InMnF3 (R3m) by LAK (remark: doubtful) => hole effective mass (harmonic mean over directions) 1.450 mₑ
rutile-type CaBr2, +1% uniaxial deformation along [110] by rSCAN => hole effective mass (harmonic mean over directions) 1.617 mₑ
α-Ge3N4, under biaxial strain of +2% in the (0001) plane by r2SCAN meta-GGA (remark: doubtful) => hole effective mass (harmonic mean over directions) 1.306 mₑ
monoclinic ordered Ge0.4Si0.6 (C2/m, monoclinic), under biaxial strain of +1% in the (001) plane by DFT (PBEsol) => hole effective mass (harmonic mean over directions) 0.170 mₑ, total energy per atom referenced to zero strain 2.207 meV atom⁻¹, average in-plane normal stress (+ tensile, − compressive) 1.667 GPa
N-phase NbNaO3 by mBJ (remark: doubtful) => hole effective mass (harmonic mean over directions) 3.972 mₑ
cubic Zr3PbO4H6 (Fm-3m, cubic), at a pressure of 12 GPa by r2SCAN+rVV10 => hole effective mass (harmonic mean over directions) 1.026 mₑ
tetragonal ordered SrZr0.5Ti0.5O3 (P4/mmm, tetragonal) by mBJ (remark: doubtful) => hole effective mass (harmonic mean over directions) 1.562 mₑ
cubic ordered Mg0.75Zn0.25O (Pm-3m, cubic) by r2SCAN meta-GGA (remark: doubtful) => hole effective mass (harmonic mean over directions) 0.747 mₑ
tetragonal ordered PbHf0.5Ti0.5O3 (P4/mmm, tetragonal) by DFT (PBE) (remark: doubtful) => hole effective mass (harmonic mean over directions) 0.448 mₑ
orthorhombic SnCSi2O8 (Imm2, orthorhombic) by DFT (PBEsol) (remark: doubtful) => hole effective mass (harmonic mean over directions) 1.691 mₑ
Cs2Se (P63/mmc), at 0.5 GPa by WC (remark: doubtful) => hole effective mass (harmonic mean over directions) 0.892 mₑ
orthorhombic Nb2O5 (Pmmn, orthorhombic), under biaxial strain of +2.25% in the (010) plane by DFT-LDA => hole effective mass (harmonic mean over directions) 2.110 mₑ, total energy per atom referenced to zero strain 10.90 meV atom⁻¹, average in-plane normal stress (+ tensile, − compressive) 5.697 GPa
cubic Ti2PbSrO6 (Fm-3m, cubic), +1.5% uniaxial deformation along [111] by DFT (PBE) (remark: doubtful) => hole effective mass (harmonic mean over directions) 1.429 mₑ
SnSi2GeO8 (P1) by DFT (PBEsol) (remark: doubtful) => hole effective mass (harmonic mean over directions) 3.355 mₑ
orthorhombic Hg4PbS5 (Imm2, orthorhombic), under biaxial strain of -1% in the (100) plane by DFT-LDA => hole effective mass (harmonic mean over directions) 2.749 mₑ
ZrOS (P213) by DFT (PBEsol) => hole effective mass (harmonic mean over directions) 0.629 mₑ, Voigt–Reuss–Hill shear modulus 54.61 GPa, polycrystalline Young's modulus (Hill) 145.4 GPa, stiffness matrix element C11 211.2 GPa, stiffness matrix element C12 110.2 GPa